Calculated properties

r2SCAN with semicore states predicts that an O atom (bonded to 1 In and 3 Zn at 1.93 to 2.18 Å) in amorphous In-Ga-Zn oxide (In:Ga:Zn = 1:1:4) (defect-free, quenched sample 5) (remark: such values missed their lab check; a learned potential made the glass) has a ¹⁷O quadrupole coupling constant (C_Q) of -3.94 MHz.